First-principles data

Formula; Case; Functional; Remark; Result
H3PO4-aided aqueous reaction of water with the SiCN model cluster Si(NH2)3-NHCH3 that breaks the Si–N bond; 3 added explicit waters, c(etchant) = 1 mol/L, along the associative path; ωB97M-V/SMD//B3LYP-D4; this method missed its lab check; "Gibbs free energy of the reactant complex relative to the separated reactants at 25 °C -28.1 kJ/mol; activation free energy from the separated reactants to the first transition state (Si–O bond formation) at 25 °C -3.5 kJ/mol; G(first intermediate, adduct) − G(separated reactants) at 25 °C -29.1 kJ/mol; ΔG(TS2, 2 H transfers) vs. separated reactants at 25 °C -23.8 kJ/mol; Gibbs free energy of the second intermediate (adduct) relative to the separated reactants at 25 °C -85.5 kJ/mol; Gibbs energy ΔG of the Si–N bond-breaking transition state TS3 at 25 °C referenced to infinitely separated reactants -41.6 kJ/mol"
splitting of the silicon model compound Si(SiH3)2(OH)-SiH3 at the Si-Si bond by the F⁻ anion in water; 2 added explicit waters, c(etchant) = 1 mol/L, along the associative path; ωB97M-V/SMD//B3LYP-D4; this method missed its lab check; "Gibbs free energy of the reactant complex relative to the separated reactants at 25 °C 0.2 kJ/mol; activation free energy from the separated reactants to the first transition state (Si–F bond formation) at 25 °C 31.8 kJ/mol; G(first intermediate, adduct) − G(separated reactants) at 25 °C 16.5 kJ/mol; free energy of the second transition state (Si–Si bond breaking) with respect to the isolated reactants at 25 °C 44.9 kJ/mol; G(INT2) − G(separated reactants) at 25 °C (bond broken, new group on the center) 38.7 kJ/mol; Gibbs free energy change from the separated reactants to the product complex at 25 °C -69.1 kJ/mol"
Si–C bond cleavage by aqueous HF2⁻ in the low-k organosilicate cluster model SiF3-CH3; 3 added explicit waters, c(etchant) = 1 mol/L, along the associative path; LC-ωPBE-D3(BJ)/SMD//B3LYP-D4; this method missed its lab check; "Gibbs free energy of the reactant complex relative to the separated reactants at 25 °C 28.5 kJ/mol; activation free energy from the separated reactants to the first transition state (Si–F bond formation) at 25 °C 37.8 kJ/mol; G(first intermediate, adduct) − G(separated reactants) at 25 °C 15.9 kJ/mol; G_rel of the second TS (H transfer and Si–F bond formation, 25 °C, zero at the isolated reactants) 42.2 kJ/mol; Gibbs free energy of the second intermediate (adduct) relative to the separated reactants at 25 °C 40.6 kJ/mol; Gibbs energy of the third transition state relative to the separated reactants (Si-C breaks and 2 H transfers, 25 °C) 117.5 kJ/mol"
Si–N bond rupture upon HF attack on the silicon nitride model compound Si(NH2)2F-NH2 in aqueous media; 3 added explicit waters, c(etchant) = 1 mol/L, along the associative path; PBE0-D3(BJ)/SMD//B3LYP-D4; this method missed its lab check; "Gibbs free energy of the reactant complex relative to the separated reactants at 25 °C 8.0 kJ/mol; activation free energy from the separated reactants to the first transition state (Si–F bond formation) at 25 °C 21.0 kJ/mol; G(first intermediate, adduct) − G(separated reactants) at 25 °C -46.2 kJ/mol; Gibbs free energy of the second intermediate (adduct) relative to the separated reactants at 25 °C -47.1 kJ/mol; Gibbs free energy of TS2 (Si–N bond cleavage) relative to the separated reactants at 25 °C -16.8 kJ/mol; Gibbs free energy change from the separated reactants to the product complex at 25 °C -118.7 kJ/mol"
the aqueous cleavage of the Si-Ge bond of SiH(GeH3)F-GeH3 (a cluster model of SiGe) by F⁻; 3 further explicit waters, etchant at 1 mol/L, associative path; ωB97M-V/SMD//B3LYP-D4; this method missed its lab check; "Gibbs free energy of the reactant complex relative to the separated reactants at 25 °C 30.7 kJ/mol; G(first intermediate, adduct) − G(separated reactants) at 25 °C 1.4 kJ/mol; Gibbs free energy of TS2 (Si–Ge bond cleavage) relative to the separated reactants at 25 °C 36.7 kJ/mol; G(INT2) − G(separated reactants) at 25 °C (bond broken, new group on the center) 30.0 kJ/mol; relative free energy ΔG of the bond-cleaved intermediate Int3 bearing a new group on the centre at 25 °C (separated reactants taken as zero) 32.9 kJ/mol; Gibbs free energy change at 25 °C from the separated reactants to transition state 4 (H-transfer step) 34.8 kJ/mol"
Si-H bond cleavage in SiH(SiH3)2-H (Si cluster model) by aqueous F⁻; 4 added explicit waters, c(etchant) = 1 mol/L, along the associative path; PBE0-D3(BJ)/SMD//B3LYP-D4; this method missed its lab check; "Gibbs free energy of the reactant complex relative to the separated reactants at 25 °C 28.5 kJ/mol; activation free energy from the separated reactants to the first transition state (Si–F bond formation) at 25 °C 72.3 kJ/mol; ΔG(separated reactants → intermediate adduct) at 25 °C 56.3 kJ/mol; Gibbs free energy ΔG at 25 °C of the second transition state, in which the Si–H bond breaks and hydrogen is transferred, referenced to infinitely separated reactants 105.2 kJ/mol; Gibbs free energy change from the separated reactants to the product complex at 25 °C 9.2 kJ/mol"
Si-N bond-breaking reaction in wet etching of silicon nitride by aqueous F⁻ (cluster model Si(NHSiH3)2(OH)-NHSiH3); 3 added explicit waters, c(etchant) = 1 mol/L, along the associative path; ωB97M-V/C-PCM//B3LYP-D4; this method missed its lab check; "Gibbs free energy of the reactant complex relative to the separated reactants at 25 °C 20.9 kJ/mol; activation free energy from the separated reactants to the first transition state (Si–F bond formation) at 25 °C 48.9 kJ/mol; G(first intermediate, adduct) − G(separated reactants) at 25 °C 25.0 kJ/mol; Gibbs free energy of the second intermediate (adduct) relative to the separated reactants at 25 °C 64.8 kJ/mol; Gibbs free energy change from the separated reactants to the product complex at 25 °C 7.6 kJ/mol"
aqueous-phase scission of the zirconium–oxygen bond in Zr(OH)2F-OZr(OH)3 (a molecular model for ZrO2) by the F⁻ ion; explicit solvation by 3 further H2O, 1 mol dm⁻³ etchant, mechanism in which the metal first coordinates the new ligand; ωB97M-V/C-PCM//B3LYP-D4; "this method missed its lab check; includes the metal's uptake of water; the metal may hold too few waters; forms with a further bridge, which can be much lower, were left out"; "Gibbs free energy of the reactant complex relative to the separated reactants at 25 °C -77.2 kJ/mol; Gibbs free energy of the first transition state (Zr-F bond formation and H transfer) relative to the separated reactants at 25 °C -78.1 kJ/mol; relative Gibbs energy ΔG of the intermediate (bond uncleaved, incoming non-water group bound to the metal, 25 °C, separated reactants as zero) -183.3 kJ/mol; Gibbs free energy of TS2 (Zr–O bond cleavage) relative to the separated reactants at 25 °C -114.9 kJ/mol; Gibbs free energy change from the separated reactants to the product complex at 25 °C -130.7 kJ/mol"
oxidative attack of aqueous HO2⁻ on the Ga–As bond of the Ga(OH)2(H2O)–AsH2 cluster model of GaAs; 3 more waters included explicitly, 1 mol dm⁻³ etchant, oxidation proceeds stepwise; ωB97M-V/C-PCM//B3LYP-D4; "this method missed its lab check; includes the metal's uptake of water; the metal may hold too few waters"; "Gibbs free energy of the reactant complex relative to the separated reactants at 25 °C -61.8 kJ/mol; Gibbs energy of the first intermediate relative to the separated reactants (with the bond whole and no new group other than water on the metal after the oxidant has split, 25 °C) -282.8 kJ/mol; G(TS2) − ΣG(isolated reactants) for the Ga–O bond-forming step at 25 °C -258.0 kJ/mol; Gibbs energy of the second intermediate relative to the separated reactants (with the bond whole and a new group other than water on the metal after the oxidant has split, 25 °C) -263.4 kJ/mol; Gibbs energy ΔG at 25 °C of the third TS referenced to the separated reactants (Ga–As bond rupture accompanied by 2 hydrogen transfers) -244.3 kJ/mol; Gibbs free energy change from the separated reactants to the product complex at 25 °C -364.4 kJ/mol"
aqueous cleavage of the Ge-Ge bond of GeH2(GeH3)-GeH3 (a cluster model of germanium) by HF with HCl; direct reaction with 1 M pre-associated etchant without forming an adduct, 3 extra explicit solvent waters; PBE0-D3(BJ)/SMD//B3LYP-D4; this method missed its lab check; "Gibbs free energy of the reactant complex relative to the separated reactants at 25 °C 29.5 kJ/mol; Gibbs energy of activation Δ‡G at 25 °C referenced to the separated reactants (Ge–F bond making, Ge–Ge bond breaking, 2 hydrogen transfers) 161.2 kJ/mol; Gibbs free energy change from the separated reactants to the product complex at 25 °C 46.6 kJ/mol"
Si–N bond rupture upon HCl attack on the silicon nitride model compound SiF3-N(SiH3)2 in aqueous media; microsolvated by 3 additional H2O, c(preassociated etchant) = 1 mol/L, associative path; r²SCAN-D4/SMD//B3LYP-D4; this method missed its lab check; "Gibbs free energy of the reactant complex relative to the separated reactants at 25 °C 28.0 kJ/mol; activation free energy from the separated reactants to the first transition state (Si–O bond formation) at 25 °C 47.6 kJ/mol; G(first intermediate, adduct) − G(separated reactants) at 25 °C 38.4 kJ/mol; G_rel of the 2nd TS (H transfer, 25 °C, reference: reactants at infinite separation) 42.4 kJ/mol; Gibbs free energy of the second intermediate (adduct) relative to the separated reactants at 25 °C 40.2 kJ/mol; G(TS3, H transfer) − G(isolated reactants) at 25 °C 45.2 kJ/mol"
aqueous TaO(OH)2-OTaO(OH)2 + NH3 reaction (Ta–O cleavage, Ta2O5 cluster model); explicit solvation by 3 further H2O, 1 mol dm⁻³ etchant, mechanism in which the metal first coordinates the new ligand; PBE0-D3(BJ)/SMD//B3LYP-D4; "this method missed its lab check; includes the metal's uptake of water; the metal may hold too few waters; forms with a further bridge, which can be much lower, were left out"; "Gibbs free energy of the reactant complex relative to the separated reactants at 25 °C -64.3 kJ/mol; activation free energy from the separated reactants to the first transition state (Ta–N bond formation) at 25 °C -10.7 kJ/mol; relative Gibbs energy ΔG of the intermediate (bond uncleaved, incoming non-water group bound to the metal, 25 °C, separated reactants as zero) -68.6 kJ/mol; Gibbs free energy of TS2 (Ta–O bond cleavage) relative to the separated reactants at 25 °C -6.0 kJ/mol; Gibbs free energy change from the separated reactants to the product complex at 25 °C -32.6 kJ/mol"
H3O⁺-promoted hydrolysis of the Si–N bond of the Si3N4 model cluster Si(NH2)2F-NHSiH3 in water; 3 added explicit waters, c(etchant) = 1 mol/L, along the associative path; LC-ωPBE-D3(BJ)/SMD//B3LYP-D4; this method missed its lab check; "Gibbs free energy of the reactant complex relative to the separated reactants at 25 °C -2.8 kJ/mol; activation free energy from the separated reactants to the first transition state (Si–O bond formation) at 25 °C 14.4 kJ/mol; G(first intermediate, adduct) − G(separated reactants) at 25 °C -13.1 kJ/mol; G_rel of the 2nd TS (H transfer, 25 °C, reference: reactants at infinite separation) -13.5 kJ/mol; Gibbs free energy of the second intermediate (adduct) relative to the separated reactants at 25 °C -20.0 kJ/mol; Gibbs free energy change for forming the third intermediate (adduct) from the isolated reactants at 25 °C -65.1 kJ/mol"
aqueous cleavage of the Si-O bond of Si(C2H5)(OH)2-OSiH3 (a cluster model of a low-k film or a silane's monolayer) by water (helped by H3PO4); 3 added explicit waters, c(etchant) = 1 mol/L, along the associative path; LC-ωPBE-D3(BJ)/SMD//B3LYP-D4; this method missed its lab check; "Gibbs free energy of the reactant complex relative to the separated reactants at 25 °C 17.8 kJ/mol; activation free energy from the separated reactants to the first transition state (Si–O bond formation) at 25 °C 77.8 kJ/mol; ΔG(separated reactants → intermediate adduct) at 25 °C 71.6 kJ/mol; G_rel of the second TS (Si–O bond rupture with 2 H transfers, 25 °C, isolated reactants = 0) 96.7 kJ/mol; Gibbs free energy change from the separated reactants to the product complex at 25 °C 44.3 kJ/mol"
aqueous cleavage of the Si-O bond of Si(CH2NH2)(OH)2-OSiH3 (a cluster model of a low-k film or a silane's monolayer) by OH⁻; 3 added explicit waters, c(etchant) = 1 mol/L, along the associative path; PBE0-D3(BJ)/SMD//B3LYP-D4; this method missed its lab check; "Gibbs free energy of the reactant complex relative to the separated reactants at 25 °C -39.7 kJ/mol; Gibbs free energy of the first transition state (Si-O bond formation and H transfer) relative to the separated reactants at 25 °C 24.7 kJ/mol; ΔG(separated reactants → intermediate adduct) at 25 °C -5.8 kJ/mol; Gibbs free energy of TS2 (Si–O bond cleavage) relative to the separated reactants at 25 °C 10.8 kJ/mol; Gibbs free energy change from the separated reactants to the product complex at 25 °C -34.7 kJ/mol"
Si-N cleavage reaction in silicon nitride wet etching by aqueous HF2⁻ (model cluster Si(NH2)3-NHSi(NH2)3); 3 added explicit waters, c(etchant) = 1 mol/L, along the associative path; ωB97M-V/C-PCM//B3LYP-D4; this method missed its lab check; "Gibbs free energy of the reactant complex relative to the separated reactants at 25 °C 32.0 kJ/mol; activation free energy from the separated reactants to the first transition state (Si–F bond formation) at 25 °C 45.6 kJ/mol; G(first intermediate, adduct) − G(separated reactants) at 25 °C -7.0 kJ/mol; Gibbs free energy of the second intermediate (adduct) relative to the separated reactants at 25 °C 46.2 kJ/mol; G(TS3, H transfer) − G(isolated reactants) at 25 °C 44.8 kJ/mol; Gibbs free energy change for forming the third intermediate (adduct) from the isolated reactants at 25 °C 16.6 kJ/mol"
aqueous cleavage of the Zn-O bond of Zn(OH)(H2O)2-OZn(OH)(H2O)2 (a cluster model of an oxide of In, Ga, Zn or Sn, such as IGZO or ITO) by Cl⁻; explicit solvation by 3 further H2O, 1 mol dm⁻³ etchant, mechanism in which the metal first coordinates the new ligand; LC-ωPBE-D3(BJ)/SMD//B3LYP-D4; "this method missed its lab check; includes the metal's uptake of water; the metal may hold too few waters; forms with a further bridge, which can be much lower, were left out"; "Gibbs free energy of the reactant complex relative to the separated reactants at 25 °C -4.1 kJ/mol; activation free energy from the separated reactants to the first transition state (Zn–Cl bond formation) at 25 °C 9.7 kJ/mol; relative Gibbs energy ΔG of the intermediate (bond uncleaved, incoming non-water group bound to the metal, 25 °C, separated reactants as zero) -29.7 kJ/mol; ΔG(TS2, Zn–O cleavage + H transfer) vs. separated reactants at 25 °C 13.0 kJ/mol; Gibbs free energy change from the separated reactants to the product complex at 25 °C -18.1 kJ/mol"
the aqueous cleavage of the Si-O bond of Si(OSiH3)F2-OSiH3 (a cluster model of SiO2) by acetic acid; 3 further explicit waters, etchant at 1 mol/L, associative path; r²SCAN-D4/SMD//B3LYP-D4; this method missed its lab check; "Gibbs free energy of the reactant complex relative to the separated reactants at 25 °C 27.4 kJ/mol; ΔG(separated reactants → intermediate adduct) at 25 °C 41.4 kJ/mol; G_rel of the second TS (Si–O bond rupture with 2 H transfers, 25 °C, isolated reactants = 0) 77.9 kJ/mol; Gibbs free energy change from the separated reactants to the product complex at 25 °C 54.1 kJ/mol"
Si–O bond cleavage by aqueous HF2⁻ in the low-k organosilicate cluster model Si(CH3)(OH)2-OSiH3; 3 added explicit waters, c(etchant) = 1 mol/L, along the associative path; ωB97M-V/C-PCM//B3LYP-D4; this method missed its lab check; "Gibbs free energy of the reactant complex relative to the separated reactants at 25 °C 12.8 kJ/mol; Gibbs free energy of the first transition state (Si-F bond formation and H transfer) relative to the separated reactants at 25 °C 59.8 kJ/mol; ΔG(separated reactants → intermediate adduct) at 25 °C 48.9 kJ/mol; ΔG(TS2, Si–O cleavage + H transfer) vs. separated reactants at 25 °C 56.4 kJ/mol; Gibbs free energy change from the separated reactants to the product complex at 25 °C 8.6 kJ/mol"
the aqueous cleavage of the Si-Si bond of Si(OH)2F-SiH3 (a cluster model of silicon) by F⁻; 3 further explicit waters, etchant at 1 mol/L, associative path; LC-ωPBE-D3(BJ)/SMD//B3LYP-D4; this method missed its lab check; "Gibbs free energy of the reactant complex relative to the separated reactants at 25 °C 18.3 kJ/mol; activation free energy from the separated reactants to the first transition state (Si–F bond formation) at 25 °C 29.0 kJ/mol; G(first intermediate, adduct) − G(separated reactants) at 25 °C 8.6 kJ/mol; free energy of the second transition state (Si–Si bond breaking) with respect to the isolated reactants at 25 °C 76.4 kJ/mol; G(INT2) − G(separated reactants) at 25 °C (bond broken, new group on the center) 49.1 kJ/mol; Gibbs free energy change from the separated reactants to the product complex at 25 °C -95.6 kJ/mol"
the aqueous oxidation of the Si-Si bond of SiH2(SiH3)-SiH3 (a cluster model of silicon) by Cl2; 3 further explicit waters, etchant at 1 mol/L, one-step oxidation; LC-ωPBE-D3(BJ)/SMD//B3LYP-D4; this method missed its lab check; "Gibbs free energy of the reactant complex relative to the separated reactants at 25 °C 24.5 kJ/mol; Gibbs energy of the transition state relative to the separated reactants (Si-O forms, Si-Cl forms, Si-Si breaks, Cl-Cl breaks and 2 H transfers, 25 °C) 113.3 kJ/mol; Gibbs free energy change from the separated reactants to the product complex at 25 °C -354.3 kJ/mol"
the aqueous cleavage of the Si-O bond of SiF2-O in the ring SiF2O(SiH2O)3 (a cluster model of SiO2) by water (helped by H3PO4); 3 further explicit waters, etchant at 1 mol/L, associative path; r²SCAN-D4/SMD//B3LYP-D4; this method missed its lab check; "Gibbs free energy of the reactant complex relative to the separated reactants at 25 °C 18.8 kJ/mol; activation free energy from the separated reactants to the first transition state (Si–O bond formation) at 25 °C 47.1 kJ/mol; G(first intermediate, adduct) − G(separated reactants) at 25 °C 26.8 kJ/mol; ΔG(TS2, 2 H transfers) vs. separated reactants at 25 °C 34.3 kJ/mol; Gibbs free energy of the second intermediate (adduct) relative to the separated reactants at 25 °C 23.5 kJ/mol; Gibbs energy ΔG at 25 °C of the third TS referenced to the separated reactants (Si–O bond rupture accompanied by 2 hydrogen transfers) 40.2 kJ/mol"
Si–N bond rupture upon HF attack on the silicon nitride model compound Si(NH2)2F-NHSiH3 in aqueous media; 3 added explicit waters, c(etchant) = 1 mol/L, along the associative path; ωB97M-V/C-PCM//B3LYP-D4; this method missed its lab check; "Gibbs free energy of the reactant complex relative to the separated reactants at 25 °C 27.8 kJ/mol; activation free energy from the separated reactants to the first transition state (Si–F bond formation) at 25 °C 33.4 kJ/mol; G(first intermediate, adduct) − G(separated reactants) at 25 °C -45.1 kJ/mol; G(TS2) − ΣG(isolated reactants) for the Si–O bond-forming step at 25 °C 8.0 kJ/mol; Gibbs free energy of the second intermediate (adduct) relative to the separated reactants at 25 °C 4.7 kJ/mol; TS3 Gibbs energy vs. free reactants (3 H transfers, 25 °C) 11.7 kJ/mol"
the aqueous cleavage of the Si-H bond of Si(OSiH3)3-H (a cluster model of silicon's native oxide) by H3PO4; 3 further explicit waters, etchant at 1 mol/L, associative path; r²SCAN-D4/SMD//B3LYP-D4; this method missed its lab check; "Gibbs free energy of the reactant complex relative to the separated reactants at 25 °C 33.7 kJ/mol; ΔG(separated reactants → intermediate adduct) at 25 °C 58.7 kJ/mol; Gibbs free energy ΔG at 25 °C of the second transition state, in which the Si–H bond breaks and hydrogen is transferred, referenced to infinitely separated reactants 87.0 kJ/mol; Gibbs free energy change from the separated reactants to the product complex at 25 °C -72.5 kJ/mol"